Computed values

With the study of a defect (r2SCAN, against HSE06's band edges), we obtain for an interstitial H atom (H_i) in calcium pyrotantalate in Fd-3m, #227 a defect formation energy at mid-gap under the most favorable growth conditions of 0.12 eV.

With the study of a defect (r2SCAN+rVV10, against HSE06's band edges), we obtain for a Pd dopant on an Al site (PdAl) in ordered AlSb0.75As0.25 in P-43m, #215 a defect formation energy at mid-gap under the most favorable growth conditions of 2.51 eV.

With the study of a defect (r2SCAN+rVV10, against HSE06's band edges), we obtain for a N dopant on a Se site (NSe) in Ag2MgGeSe4 in I-4, #82 a defect formation energy at mid-gap under the most favorable growth conditions of 2.57 eV.

With the study of a defect (r2SCAN, against HSE06's band edges), we obtain for a Fe dopant on a Si site (FeSi) in Zn2GeSiP4 in I-4, #82 a defect formation energy at mid-gap under the most favorable growth conditions of 1.47 eV and a mid-gap defect formation energy minimised over sites and allowed chemical potentials of 1.47 eV.

Calculations on an interstitial Na atom (Na_i) in zinc silicate-IV with the study of a defect (r2SCAN, against HSE06's band edges) yield a defect formation energy at mid-gap under the most favorable growth conditions of 0.38 eV and an energy to form the interstitial from its elemental reservoir at a mid-gap Fermi level of -1.34 eV.

With the study of a defect (r2SCAN, against HSE06's band edges), we obtain for a Li dopant on a Be site (LiBe) in BeSnAsP in Cc, #9 a defect formation energy at mid-gap under the most favorable growth conditions of 0.80 eV.

With the study of a defect (r2SCAN, against HSE06's band edges), we obtain for an interstitial Sc atom (Sc_i) in HfGe2O6 in C2/c, #15 a defect formation energy at mid-gap under the most favorable growth conditions of 0.59 eV and an energy to form the interstitial from its elemental reservoir at a mid-gap Fermi level of -5.11 eV.

Calculations on an interstitial N atom (N_i) in zirconium dioxide in Pca21, #29 with the study of a defect (r2SCAN, against HSE06's band edges) yield a defect formation energy at mid-gap under the most favorable growth conditions of 5.38 eV and an energy to form the interstitial from its elemental reservoir at a mid-gap Fermi level of 4.35 eV.

Calculations on a Cu dopant on an Y site (Cu_Y) in scheelite-type yttrium orthovanadate in I41/a, #88 with the study of a defect (r2SCAN, against HSE06's band edges) yield a defect formation energy at mid-gap under the most favorable growth conditions of 1.71 eV.

With the study of a defect (r2SCAN+rVV10, against HSE06's band edges), we obtain for an interstitial Ag atom (Ag_i) in Sb2SiTe4 in R-3m, #166 a defect formation energy at mid-gap under the most favorable growth conditions of 0.88 eV and an energy to form the interstitial from its elemental reservoir at a mid-gap Fermi level of 0.88 eV.

Calculations on a Li dopant on a Pb site (LiPb) in PZO in Pbam, #55 with the study of a defect (r2SCAN, against HSE06's band edges, with one trapped carrier's self-interaction removed) yield a defect formation energy at mid-gap under the most favorable growth conditions of 0.12 eV.

Calculations on an interstitial Ni atom (Ni_i) in LuBi3O6 in R-3, #148 with the study of a defect (r2SCAN, against HSE06's band edges) yield a defect formation energy at mid-gap under the most favorable growth conditions of 1.27 eV and an energy to form the interstitial from its elemental reservoir at a mid-gap Fermi level of 1.08 eV.

Calculations on a Si dopant on a S site (SiS) in Cu2Al2Se3S in C2, #5 with the study of a defect (r2SCAN, against HSE06's band edges) yield a defect formation energy at mid-gap under the most favorable growth conditions of 2.72 eV.

With the study of a defect (r2SCAN, against HSE06's band edges), we obtain for a vacancy on the S sublattice (VS) in MgZn2S3 in Cmc21, #36 a defect formation energy at mid-gap under the most favorable growth conditions of 2.23 eV.

Calculations on interstitial Cl in IrN2 in P21/c with the study of a defect (r2SCAN, against HSE06's band edges) yield a defect formation energy at mid-gap under the most favorable growth conditions of 12.87 eV and an energy to form the interstitial from its elemental reservoir at a mid-gap Fermi level of 11.67 eV.

With the study of a defect (r2SCAN+rVV10, against HSE06's band edges), we obtain for a Sb dopant on a Te site (SbTe) in ordered Mg0.5Zn0.5Te in P-4m2, #115 a defect formation energy at mid-gap under the most favorable growth conditions of 0.74 eV.

With the study of a defect (r2SCAN, against HSE06's band edges), we obtain for an interstitial F atom (F_i) in Bi2MoO6 in Aea2, #41 a defect formation energy at mid-gap under the most favorable growth conditions of 1.78 eV and a F_i formation energy (EF at midgap, elemental F reference) of -1.06 eV.

With the study of a defect (r2SCAN, against HSE06's band edges), we obtain for a N dopant on an O site (NO) in strontium dialuminate in C2/c, #15 a defect formation energy at mid-gap under the most favorable growth conditions of 2.06 eV.

Calculations on Li on Zn's site in Mg4ZnSe5 in R3m with the study of a defect (r2SCAN+rVV10, against HSE06's band edges, with one trapped carrier's self-interaction removed) yield a defect formation energy at mid-gap under the most favorable growth conditions of 0.14 eV.

With the study of a defect (r2SCAN, against HSE06's band edges), we obtain for an interstitial H atom (H_i) in Cu2GeO3 in Cc, #9 a defect formation energy at mid-gap under the most favorable growth conditions of 1.08 eV.

With the study of a defect (r2SCAN, against HSE06's band edges), we obtain for an interstitial Co atom (Co_i) in M-yttrium tantalate in C2/c, #15 a defect formation energy at mid-gap under the most favorable growth conditions of 1.78 eV and an energy to form the interstitial from its elemental reservoir at a mid-gap Fermi level of 1.78 eV.

Calculations on interstitial N in beta-SnS in Cmcm with the study of a defect (r2SCAN+rVV10, against HSE06's band edges) yield a defect formation energy at mid-gap under the most favorable growth conditions of 2.47 eV and an energy to form the interstitial from its elemental reservoir at a mid-gap Fermi level of 1.44 eV.

Calculations on an Al dopant on a Zr site (AlZr) in Zr3Pt3Sb4 in I-43d, #220 with the study of a defect (r2SCAN, against HSE06's band edges) yield a defect formation energy at mid-gap under the most favorable growth conditions of 2.04 eV.

Calculations on an interstitial Co atom (Co_i) in Sr2PtTiO6 in I4/m, #87 with the study of a defect (r2SCAN, against HSE06's band edges) yield a defect formation energy at mid-gap under the most favorable growth conditions of 4.72 eV and an energy to form the interstitial from its elemental reservoir at a mid-gap Fermi level of 2.41 eV.